Calculated properties

aqueous reaction H15FSi10 (SMILES F[Si]12[SiH2][SiH]3[SiH2][SiH]([SiH2][SiH]([SiH2]3)[SiH2]1)[SiH2]2) + HOCl → HCl + H15FOSi10 (SMILES F[Si]12O[SiH2][SiH]3[SiH2][SiH]([SiH2][SiH]([SiH2]3)[SiH2]1)[SiH2]2), 1 M in pure H2O, no dissociation, no explicit solvent waters by PBE0-D3(BJ)/SMD//B3LYP-D4 (remark: checked against only a few measurements) → Gibbs energy of reaction at 25 °C -390.0 kJ/mol
the reaction Ru(CH2CHCH2)2(cod)* → Ru(CH2CHCH2)(CH2CCH2)(cod)* + H* on Ru(0001) precovered with 7.5 CO per nm², 1.59 nm² cell, cod: 1,5-cyclooctadiene by rev-vdW-DF2 (remark: this method missed its lab check on clean surfaces' barriers; any barrier to entering the layer is left out) → energy of the transition state relative to the gas-phase reactant -1.23 eV
monoclinic ZrO2 (P21/c), C on O's site next to Ca on Zr's site, charge -1, spin 1/2, on the O site with 3 Zr at a mean 2.09 Å, about C1 symmetry, nucleus: Zr with 6 O at 2.05 to 2.31 Å and 1 C at 2.25 Å, 2.25 Å from the atom with the most spin by r²SCAN on HSE06 geometries → net spin on the atom (in its Voronoi cell) 0.017 electrons
hafnium carbide (HfC) (Fm-3m), Re_i diffusion by RPBE on r²SCAN geometries (remark: not checked against measurements) → migration barrier (in all three dimensions) 0.54 eV, solution energy at the highest saddle (against bulk Re) 10.15 eV
SiGe (F-43m) with Mn on 1.56% of the Si sites (3.7×10²⁰ cm⁻³), ordered alloy, periodic array of neutral dopants, at the undoped r2SCAN lattice, no spin-orbit coupling by TASK on r²SCAN geometries (remark: not checked against measurements; its carriers are neither clearly free nor bound) → magnetic moment per dopant 3.09 μB, magnetic moment on Mn 3.98 μB, magnetic moment on Mn's neighbors -0.50 μB
monoclinic HfO2 (P21/c), vanadium (V, which isn't a vacancy) on Hf's site, charge -1, spin 1, about C1 symmetry, nucleus: Hf with 7 O at 2.07 to 2.26 Å, 3.39 Å from the atom with the most spin, mean of 2 alike by PBEsol on HSE06 geometries → net spin on the atom (in its Voronoi cell) 0.004 electrons
Ta solute at the Σ13 (510)/[001] symmetrical tilt grain boundary of fcc Cu, solute swapped for a Cu atom 3.5 Å from the plane of the boundary, one per 0.98 nm² of boundary area by DFT-r2SCAN (remark: this method missed its lab check) → segregation energy from a substitutional site in bulk Cu (negative if bound) -0.23 eV
amorphous indium gallium oxide with an atomic In:Ga ratio of 1:2, Ga atom (bonded to 4 O; 3.91 Å from the defect) at an O vacancy holding one H (charge +1; as H on metal; the missing O was bonded to 1 In and 2 Ga; nearest metals Ga at 1.9 Å, In at 2.2 Å, Ga at 2.3 Å, Ga at 3.1 Å and Ga at 3.7 Å) by HSE06 on r²SCAN geometries (remark: such values missed their lab check; a learned potential made the glass) → quadrupole coupling C_Q of ⁷¹Ga 10.7 MHz
α-cristobalite SiO2(101) surface with 4.9 single silanol groups per nm², band of the Si-O stretch of OH bonded to Si (mixed with the bend of OH bonded to Si; motion of the slab's own bonds; 5 modes per cell) at the reacting site before the step O-H* + RuCp2 → O-Ru(C5H5)* + CpH, supercell cross-section 1.6 nm² by r²SCAN+rVV10 → mean length of the stretching bonds 1.630 Å, Cartesian force constant between the bond's two atoms (along the bond) 26.4 eV/Å², share of the named motion in the band 51 %
Rh (Fm-3m), Sc diffusing by the vacancy mechanism, substituting for Rh, as a complex with a vacant Rh site by DFT-r2SCAN → Bader charge of Sc (in the lowest state) 1.59 e, magnetic moment of Sc (in the lowest state) 0 μB, relaxation volume (in the lowest state) -0.5 Å³, shortest Sc-Rh distance (in the lowest state) 2.65 Å
a-InGaZnO (In:Ga:Zn = 1:1:2), O atom (bonded to 2 In and 2 Zn; 3.02 Å from the defect) at an O vacancy with one H 3.7 Å away (charge -1; as H on metal; the missing O was bonded to 2 Ga and 1 Zn; the metals nearest to the vacant site are Zn at 1.4 Å, In at 1.9 Å, Zn at 2.3 Å, Ga at 3.0 Å and Zn at 3.3 Å) by LAK on r²SCAN geometries (remark: such values missed their lab check; a learned potential made the glass; metals trap two of the electrons, and in HSE06 such forms are almost never as stable as charge +1) → quadrupole coupling C_Q of ¹⁷O -2.44 MHz
amorphous InGaZnO4 (cooled at 3 K/ps), metal with a share of the trapped electrons at interstitial H (charge -1; with two electrons trapped on metals) by HSE06 on r²SCAN geometries (remark: such values missed their lab check; a learned potential made the glass; some sites may ionize in a larger cell; most sites include a lasting rearrangement of the glass; most sites are probably less stable than at charge +1) → size of the quadrupole coupling C_Q of ⁷¹Ga (highest of 11 sites where that is Ga) 29.2 MHz, scatter (1σ) of the size of the quadrupole coupling C_Q of ⁷¹Ga (over 11 sites where that is Ga) 6.6 MHz
amorphous indium gallium oxide with an atomic In:Ga ratio of 2:1, Ga atom (neighbours O at 1.81, 1.87, 1.88 and 1.94 Å; nearest metal Ga at 2.89 Å; 2.6 Å from the defect) at an O vacancy (charge +2; the missing O was bonded to 2 In and 1 Ga; nearest metals Ga at 2.6 Å, In at 2.6 Å, In at 2.8 Å, In at 3.2 Å and In at 3.4 Å) by HSE06 on r²SCAN geometries (remark: such values missed their lab check; a learned potential made the glass; includes a lasting rearrangement of the glass) → quadrupole coupling C_Q of ⁷¹Ga 34.2 MHz, field-gradient asymmetry η 0.29
Ge(001)-2×1 surface without adsorbates, band of the Si-C stretch of CH3 bonded to Si (mixed with the wag of SiH2 bonded to C and Ge; one mode per cell) at the reacting site after the step SiH3CH3(g) → SiH2CH3* + H* (at the two atoms of one dimer (bare Ge and bare Ge)), supercell cross-section 2.6 nm² by DFT-PBEsol (remark: the product may have lower forms) → mean length of the stretching bonds 1.875 Å
B3 AlSb, Pd_Al defect by r²SCAN+rVV10 with HSE06 band edges (remark: spin-orbit coupling matters here, and is left out; less sure for a partly filled d or f shell) → transition level above valence band (0/-1) 0.78 eV, transition level below conduction band (0/-1) 0.97 eV, transition level above valence band (-1/-2) 1.24 eV, transition level below conduction band (-1/-2) 0.52 eV
atomic H adsorbed on Si-terminated Mo3Si(110) precovered with 4.4 Cl per nm², 1.35 nm² cell by r²SCAN+rVV10//rev-vdW-DF2 (remark: the same calculation in rev-vdW-DF2 missed its lab check on clean surfaces) → formation energy (against H2(g)) -0.25 eV, change in adsorption energy from the clean surface (positive if weaker) -0.10 eV
wurtzite AlN (P63mc), C on N's site next to a vacancy of Al, net spin 0 μB at charge 0 and 1 μB at charge -1, in a metastable form at charge 0 by HISS (remark: one charge is never the lowest (negative U); the same atoms are lower as another defect; a lower electronic state was found) → mass-weighted displacement ΔQ between the charge states (0/-1) 1.06 amu^½ Å, largest displacement of an atom between the charge states (0/-1) 0.09 Å
a-InGaZnO (In:Ga:Zn = 5:1:6), In atom (bonded to 5 O; 3.60 Å from the defect) at an O vacancy (charge 0; the missing O was bonded to 3 In; nearest metals In at 1.5 Å, In at 2.2 Å, In at 2.6 Å, In at 3.5 Å and Zn at 3.5 Å) by DFT-r2SCAN (remark: not checked against measurements; a learned potential made the glass; includes a lasting rearrangement of the glass; with the core hole its sign may differ) → initial-state In 1s binding-energy shift (relative to its element's mean in the defect-free film) 0.14 eV, initial-state In 1s binding-energy shift (relative to the same atom without the defect) -0.24 eV
single gold adatom supported on monolayer PtS2 in the 1T phase by transition-state theory on r²SCAN+rVV10 (remark: this method missed its lab check on barriers; may depend on the cell and k-mesh) → rate per path of hopping in the easiest direction (25 °C) 8.6e+08 s⁻¹, rate per path of hopping in the easiest direction (100 °C) 3.4e+09 s⁻¹, rate per path of hopping in the easiest direction (250 °C) 1.6e+10 s⁻¹, rate per path of hopping in the easiest direction (400 °C) 3.8e+10 s⁻¹
PF3 on the Al/Rh-terminated (110) surface of RhAl at an initial P coverage of 7.9 atoms nm⁻², cell cross-section 1.01 nm^2 by RPBE//rev-vdW-DF2 (remark: the same calculation in rev-vdW-DF2 missed its lab check on clean surfaces; the layer has a lower arrangement that the search missed; the search may have missed a lower arrangement of the layer) → adsorption energy (negative if bound) 0.16 eV
gas-phase dissociative ionization e⁻ + SiH3(NMe2) → SiH3 + NMe2⁺ (rearranged) + 2 e⁻ by ωB97M-V//ωB97X-D3(BJ) (remark: not checked against measurements) → thermochemical threshold energy at 0 K 9.59 eV
TiN/Al0.67Sc0.33N/TiN stack in short circuit ((0001)-oriented wurtzite film, Ti-terminated (111) electrodes), 8 cation planes thick, ordered alloy with zigzag chains of the rarer cation, rock-salt TiN strained to fit the film, single domain, with Al in place of the metal of the electrode's first plane at its top interface, polarized away from the top interface by r²SCAN+rVV10 (remark: not checked against measurements; the electrode is strained by up to 5.6%; an interface reacted) → out-of-plane polarization in the film's middle as a share of the bulk's 105 %
amorphous In3GaZn2O8 capped with amorphous HfO2, Hf atom (bonded to 5 O at 1.90 to 2.12 Å; 2.2 Å from the defect's centre; 1.6 Å into the amorphous HfO2 from the interface) at an O vacancy (charge +2; 0.5 Å into the amorphous In3GaZn2O8 from the interface) in a stack by DFT-HSE06 (remark: one small model of the interface; includes a wider rearrangement of the stack) → intrinsic-atomic-orbital (IAO) charge of Hf (ground state) 1.53 e
Mo (Im-3m), complex of an interstitial O atom and a substitutional P_Mo defect, 108-site supercell, pair distance 2.81 Å, no shared host neighbors, O coordinated to 5 Mo by PBEsol on rescaled r²SCAN geometries (remark: not checked against measurements; the interaction reaches far, so further shells and periodic images may matter) → binding energy (positive if they attract) 0.599 eV